{"formula": "R3m InGaZnO4 with 11.1% of the In atoms replaced by Nb (1.4×10²¹ cm⁻³)", "case": "crystal with separate Ga and Zn layers, neutral dopants in a periodic supercell, undoped r2SCAN lattice parameters, C_s site symmetry, without SOC", "xc": "r²SCAN", "remark": "the same calculation in HSE06 missed its lab check; another form is close in energy, and other methods may prefer it", "calculated carrier-induced bandgap shift at matched electron density (undoped host, uniform neutralising background) [eV]": -0.002, "increase in the absorption threshold energy on adding the same number of electrons to the undoped host in jellium [eV]": 1.354, "optical mass of the pristine host at the same free-electron density with compensating jellium [m0]": 0.465, "unscreened free-carrier plasma energy of the undoped crystal with as many electrons and a uniform neutralising background [eV]": 2.01}
{"formula": "Si (Fd-3m) with B on 0.781% of the Si sites (3.9×10²⁰ cm⁻³)", "case": "periodic array of neutral dopants, at the undoped r2SCAN lattice, no spin-orbit coupling", "xc": "TASK on r²SCAN geometries", "remark": "the same calculation in HSE06 missed its lab check", "calculated band gap change of the undoped host at the same hole concentration in a jellium background [eV]": 0.009, "m*_h,opt of the undoped host at matched carrier density with jellium compensation [m0]": 0.314, "bare plasma energy of the undoped host with the same number of holes in jellium [eV]": 1.30}
{"formula": "hexagonal ZnO (P63mc) with Mo substituting for 2.78% of the Zn atoms (1.2×10²¹ cm⁻³)", "case": "non-SOC calculation, ordered array of charge-neutral dopants, undoped r2SCAN cell parameters, dopant point group 3m", "xc": "HSE06 on r²SCAN geometries", "remark": "this method missed its lab check", "calculated carrier-induced bandgap shift at matched electron density (undoped host, uniform neutralising background) [eV]": -0.243, "increase in the absorption threshold energy on adding the same number of electrons to the undoped host in jellium [eV]": 1.733, "optical mass of the pristine host at the same free-electron density with compensating jellium [m0]": 0.514, "unscreened free-carrier plasma energy of the undoped crystal with as many electrons and a uniform neutralising background [eV]": 2.51}
{"formula": "Si3Ge:Al (P-4m2, [Al] = 2.5×10²⁰ cm⁻³, 0.694% of Si sites)", "case": "ordered alloy, periodic array of neutral dopants, site beside 2 Si and 2 Ge, at the undoped r2SCAN lattice, site symmetry mm2, no spin-orbit coupling", "xc": "r²SCAN", "remark": "the same calculation in HSE06 missed its lab check; another form is close in energy, and other methods may prefer it", "calculated band gap change of the undoped host at the same hole concentration in a jellium background [eV]": 0.005, "m*_h,opt of the undoped host at matched carrier density with jellium compensation [m0]": 0.317, "bare plasma energy of the undoped host with the same number of holes in jellium [eV]": 1.04}
{"formula": "Ia-3 In2O3 containing 1.9×10²¹ Cl atoms/cm³ in place of 4.17% of the O atoms", "case": "non-SOC calculation, ordered array of neutral impurities, host at its undoped r2SCAN lattice constants", "xc": "r²SCAN", "remark": "the same calculation in HSE06 missed its lab check", "calculated carrier-induced bandgap shift at matched electron density (undoped host, uniform neutralising background) [eV]": -0.041, "increase in the absorption threshold energy on adding the same number of electrons to the undoped host in jellium [eV]": 1.685, "optical mass of the pristine host at the same free-electron density with compensating jellium [m0]": 0.462, "unscreened free-carrier plasma energy of the undoped crystal with as many electrons and a uniform neutralising background [eV]": 2.39}
{"formula": "SiGe (F-43m) with Al on 3.7% of the Si sites (8.7×10²⁰ cm⁻³)", "case": "ordered alloy, periodic array of neutral dopants, at the undoped r2SCAN lattice, no spin-orbit coupling", "xc": "r²SCAN", "remark": "the same calculation in HSE06 missed its lab check", "calculated band gap change of the undoped host at the same hole concentration in a jellium background [eV]": 0.019, "m*_h,opt of the undoped host at matched carrier density with jellium compensation [m0]": 0.326, "bare plasma energy of the undoped host with the same number of holes in jellium [eV]": 1.92}
{"formula": "SnO2 (P42/mnm) with a substitutional hydrogen concentration of 1.7×10²¹ cm⁻³ (3.12% of the oxygen positions)", "case": "non-SOC calculation, ordered array of neutral impurities, host at its undoped r2SCAN lattice constants", "xc": "TASK on r²SCAN geometries", "remark": "the same calculation in HSE06 missed its lab check", "calculated carrier-induced bandgap shift at matched electron density (undoped host, uniform neutralising background) [eV]": -0.030, "increase in the absorption threshold energy on adding the same number of electrons to the undoped host in jellium [eV]": 1.717, "optical mass of the pristine host at the same free-electron density with compensating jellium [m0]": 0.456, "unscreened free-carrier plasma energy of the undoped crystal with as many electrons and a uniform neutralising background [eV]": 2.28}
{"formula": "Ge (Fd-3m) doped with 1.85 at.% substitutional Bi (8.1×10²⁰ cm⁻³)", "case": "periodic neutral impurities, r2SCAN lattice of the undoped host, spin-orbit coupling neglected, conduction band minimum taken at the L point", "xc": "r²SCAN", "remark": "the same calculation in HSE06 missed its lab check; the band edge that is followed isn't the host's outermost in this method", "calculated carrier-induced bandgap shift at matched electron density (undoped host, uniform neutralising background) [eV]": -0.008}
{"formula": "Al-substituted SiGe (F-43m, 1.56% Al occupancy on the Ge site, 3.7×10²⁰ cm⁻³)", "case": "non-SOC calculation, ordered alloy host at its undoped r2SCAN lattice constants, periodic neutral impurity array", "xc": "TASK on r²SCAN geometries", "remark": "the same calculation in HSE06 missed its lab check", "calculated band gap change of the undoped host at the same hole concentration in a jellium background [eV]": 0.009, "m*_h,opt of the undoped host at matched carrier density with jellium compensation [m0]": 0.273, "bare plasma energy of the undoped host with the same number of holes in jellium [eV]": 1.36}
{"formula": "Te-substituted InP (F-43m, 3.12% Te occupancy on the P site, 6.1×10²⁰ cm⁻³)", "case": "neutral dopant repeated periodically, cell clamped at the dopant-free r2SCAN+rVV10 lattice, SO coupling ignored", "xc": "HSE06 on r²SCAN geometries", "remark": "this method missed its lab check", "calculated carrier-induced bandgap shift at matched electron density (undoped host, uniform neutralising background) [eV]": -0.034}
{"formula": "Ge (Fd-3m) doped with 1.56 at.% substitutional Te (6.8×10²⁰ cm⁻³)", "case": "periodic neutral impurities, r2SCAN lattice of the undoped host, spin-orbit coupling neglected, conduction band minimum taken at the L point", "xc": "r²SCAN", "remark": "the same calculation in HSE06 missed its lab check; the band edge that is followed isn't the host's outermost in this method", "calculated carrier-induced bandgap shift at matched electron density (undoped host, uniform neutralising background) [eV]": -0.012}
{"formula": "β-Ga2O3 (C2/m) containing H_O defects at 9.5×10²⁰ cm⁻³ (1.67% of all O sites)", "case": "neutral dopant in a periodic supercell, site coordinated by 3 Ga (1 tetrahedral), undoped r2SCAN lattice parameters, C_s site symmetry, without SOC", "xc": "r²SCAN", "remark": "the same calculation in HSE06 missed its lab check; another form is close in energy, and other methods may prefer it", "calculated carrier-induced bandgap shift at matched electron density (undoped host, uniform neutralising background) [eV]": -0.012, "increase in the absorption threshold energy on adding the same number of electrons to the undoped host in jellium [eV]": 1.039, "optical mass of the pristine host at the same free-electron density with compensating jellium [m0]": 0.425, "unscreened free-carrier plasma energy of the undoped crystal with as many electrons and a uniform neutralising background [eV]": 1.76}
{"formula": "Si-substituted InAs (F-43m, 3.7% Si occupancy on the In site, 6.6×10²⁰ cm⁻³)", "case": "neutral dopant repeated periodically, cell clamped at the dopant-free r2SCAN+rVV10 lattice, SO coupling ignored", "xc": "HSE06 on r²SCAN geometries", "remark": "this method missed its lab check", "calculated carrier-induced bandgap shift at matched electron density (undoped host, uniform neutralising background) [eV]": -0.038}
{"formula": "Si (Fd-3m) doped with 0.781 at.% substitutional Bi (3.9×10²⁰ cm⁻³)", "case": "non-SOC calculation, ordered array of neutral impurities, host at its undoped r2SCAN lattice constants", "xc": "r²SCAN", "remark": "the same calculation in HSE06 missed its lab check", "calculated carrier-induced bandgap shift at matched electron density (undoped host, uniform neutralising background) [eV]": -0.004, "optical mass of the pristine host at the same free-electron density with compensating jellium [m0]": 0.337, "unscreened free-carrier plasma energy of the undoped crystal with as many electrons and a uniform neutralising background [eV]": 1.26}
{"formula": "Ia-3 In2O3 containing 1.9×10²¹ F atoms/cm³ in place of 4.17% of the O atoms", "case": "non-SOC calculation, ordered array of neutral impurities, host at its undoped r2SCAN lattice constants", "xc": "r²SCAN", "remark": "the same calculation in HSE06 missed its lab check", "calculated carrier-induced bandgap shift at matched electron density (undoped host, uniform neutralising background) [eV]": -0.041, "increase in the absorption threshold energy on adding the same number of electrons to the undoped host in jellium [eV]": 1.685, "optical mass of the pristine host at the same free-electron density with compensating jellium [m0]": 0.462, "unscreened free-carrier plasma energy of the undoped crystal with as many electrons and a uniform neutralising background [eV]": 2.39}
{"formula": "Sn-substituted InP (F-43m, 3.7% Sn occupancy on the In site, 7.3×10²⁰ cm⁻³)", "case": "neutral dopant repeated periodically, cell clamped at the dopant-free r2SCAN+rVV10 lattice, SO coupling ignored", "xc": "r²SCAN", "remark": "the same calculation in HSE06 missed its lab check", "calculated carrier-induced bandgap shift at matched electron density (undoped host, uniform neutralising background) [eV]": -0.011}
{"formula": "Tl-substituted SiGe (F-43m, 3.12% Tl occupancy on the Si site, 7.3×10²⁰ cm⁻³)", "case": "non-SOC calculation, ordered alloy host at its undoped r2SCAN lattice constants, periodic neutral impurity array", "xc": "LAK on r²SCAN geometries", "remark": "the same calculation in HSE06 missed its lab check", "calculated band gap change of the undoped host at the same hole concentration in a jellium background [eV]": 0.015, "m*_h,opt of the undoped host at matched carrier density with jellium compensation [m0]": 0.335, "bare plasma energy of the undoped host with the same number of holes in jellium [eV]": 1.74}
{"formula": "3C-SiC crystal (F-43m) with 3.0×10²¹ phosphorus atoms per cubic centimeter incorporated on 6.25% of its silicon sites", "case": "non-SOC calculation, ordered array of neutral impurities, host at its undoped r2SCAN lattice constants", "xc": "HSE06 on r²SCAN geometries", "remark": "this method missed its lab check", "calculated carrier-induced bandgap shift at matched electron density (undoped host, uniform neutralising background) [eV]": -0.108, "optical mass of the pristine host at the same free-electron density with compensating jellium [m0]": 0.392, "unscreened free-carrier plasma energy of the undoped crystal with as many electrons and a uniform neutralising background [eV]": 3.26}
{"formula": "3C-SiC crystal (F-43m) with 1.8×10²¹ antimony atoms per cubic centimeter incorporated on 3.7% of its silicon sites", "case": "non-SOC calculation, ordered array of neutral impurities, host at its undoped r2SCAN lattice constants", "xc": "TASK on r²SCAN geometries", "remark": "the same calculation in HSE06 missed its lab check", "calculated carrier-induced bandgap shift at matched electron density (undoped host, uniform neutralising background) [eV]": -0.053, "optical mass of the pristine host at the same free-electron density with compensating jellium [m0]": 0.354, "unscreened free-carrier plasma energy of the undoped crystal with as many electrons and a uniform neutralising background [eV]": 2.64}
{"formula": "V-substituted 2H-WS2 (P63/mmc, 12.5% of the W sublattice, 2.3×10²¹ dopants/cm³)", "case": "bulk layered material, ordered neutral dopants, lattice constants fixed at pristine r2SCAN+rVV10 values, SOC neglected", "xc": "HSE06 on r²SCAN+rVV10 geometries", "remark": "this method missed its lab check", "calculated band gap change of the undoped host at the same hole concentration in a jellium background [eV]": -0.065, "m*_h,opt of the undoped host at matched carrier density with jellium compensation [m0]": 0.759, "bare plasma energy of the undoped host with the same number of holes in jellium [eV]": 2.04}
{"formula": "Ga-doped ZnO (P63mc, 2.08% of Zn sites substituted, 8.8×10²⁰ cm⁻³)", "case": "non-SOC calculation, ordered array of neutral impurities, host at its undoped r2SCAN lattice constants", "xc": "LAK on r²SCAN geometries", "remark": "the same calculation in HSE06 missed its lab check", "calculated carrier-induced bandgap shift at matched electron density (undoped host, uniform neutralising background) [eV]": -0.006, "increase in the absorption threshold energy on adding the same number of electrons to the undoped host in jellium [eV]": 1.136, "optical mass of the pristine host at the same free-electron density with compensating jellium [m0]": 0.438, "unscreened free-carrier plasma energy of the undoped crystal with as many electrons and a uniform neutralising background [eV]": 1.67}
{"formula": "1.0×10²¹ cm⁻³ As-doped SiC (polytype 4H, P63mc, C-site dopant fraction 2.08%)", "case": "neutral dopant in a periodic supercell, hexagonal site with 4 Si neighbors, undoped r2SCAN lattice parameters, 3m site symmetry, without SOC", "xc": "HSE06 on r²SCAN geometries", "remark": "this method missed its lab check; another form is close in energy, and other methods may prefer it", "calculated carrier-induced bandgap shift at matched electron density (undoped host, uniform neutralising background) [eV]": -0.034, "optical mass of the pristine host at the same free-electron density with compensating jellium [m0]": 0.416, "unscreened free-carrier plasma energy of the undoped crystal with as many electrons and a uniform neutralising background [eV]": 1.83}
{"formula": "Sb-substituted SiGe (F-43m, 3.12% Sb occupancy on the Ge site, 7.3×10²⁰ cm⁻³)", "case": "non-SOC calculation, ordered alloy host at its undoped r2SCAN lattice constants, periodic neutral impurity array", "xc": "HSE06 on r²SCAN geometries", "remark": "this method missed its lab check", "calculated carrier-induced bandgap shift at matched electron density (undoped host, uniform neutralising background) [eV]": -0.026, "optical mass of the pristine host at the same free-electron density with compensating jellium [m0]": 0.358, "unscreened free-carrier plasma energy of the undoped crystal with as many electrons and a uniform neutralising background [eV]": 1.68}
{"formula": "InGaZnO4 (R3m) with Ge on 6.25% of the In sites (7.7×10²⁰ cm⁻³)", "case": "crystal with Ga and Zn in separate layers, periodic array of neutral dopants, at the undoped r2SCAN lattice, no spin-orbit coupling", "xc": "TASK on r²SCAN geometries", "remark": "the same calculation in HSE06 missed its lab check", "calculated carrier-induced bandgap shift at matched electron density (undoped host, uniform neutralising background) [eV]": -0.023, "increase in the absorption threshold energy on adding the same number of electrons to the undoped host in jellium [eV]": 0.906, "optical mass of the pristine host at the same free-electron density with compensating jellium [m0]": 0.399, "unscreened free-carrier plasma energy of the undoped crystal with as many electrons and a uniform neutralising background [eV]": 1.63}